Simulation summary

We ran PET-OMat-S (machine-learned potential) on CoNiAl5 [R3m] (remark: without LO-TO splitting) and found that its highest phonon wavenumber at q = 0 (without LO–TO splitting) is 367 cm-1.
We ran DFT-LDA on Mn₆Te₅S [R3] (under uniaxial strain of -0.8% in the [112̄0] direction) (remark: doubtful: the gap is so narrow that the bands may be crossed or inverted) and found that its calculated E_g^dir is 0.375 eV.
When C₈H₁₀ [Pbca] (biaxially strained by -4.5% in the (100) plane, cell otherwise fixed) is calculated with rVV10, the calculated band gap is 5.2 eV.
Measurements on MnSn2 (I4/mcm) find an ordered moment of 2.33 μB (for Mn). We ran GGA-PBEsol on MnSn₂ [I4/mcm] and found that its density of electronic states g(E) within roughly 0.2 eV on either side of the Fermi level is 0.534 states/eV per atom, its degree of spin polarisation around E_F is -32.67 %, its highest spin moment of any atom is 2.229 μ_B, its magnetocrystalline anisotropy per atom (positive favours an easy axis over an easy plane) is -0.158 meV atom⁻¹, its MAE per unit volume (positive for easy-axis anisotropy) is -1.346 MJ/m³ and its orbital moment of the most magnetic element is 0.033 μ_B.
When alpha-NbO₂ ((001) biaxial strain, ε = +1%) is calculated with MACE-MPA-0 (machine-learned potential), the min. optical phonon freq. at Γ (imag. as negative) is 67.23 cm-1.
When CaFeSb₂O₆ [R3] is calculated with DFT-LDA, the volume is 13 Å3/atom.
We ran HSE06+D3 on C₁₄H₁₂Cl₆Si₂ [P1̄] (external pressure of 0.5 GPa) (remark: doubtful) and found that its directional harmonic mean hole mass ⟨1/m_h*⟩⁻¹ is 4.668 m_e.
We ran r²SCAN on Sn₂NiF₆ [P3̄] (FM ordering) and found that its magnetic moment per atom is 0.2 μB per atom.
When β1-Ni₃Si ((110) biaxial strain, ε = -2%) is calculated with AM05, the volume is 10 Å3/atom.
When Nb₂GaCl₆ [C2/m] is calculated with rev-vdW-DF2, the formation energy from the elements is -1.3 eV per atom.
We ran PET-OMat-S (machine-learned potential) on PbGe₇ [P4̄m2] and found that its B_0 is 50 GPa.
When ordered GeSe₀.₂₅Te₀.₇₅ [Cm] is calculated with evGW0@r2SCAN, the calculated band gap is 0.6 eV.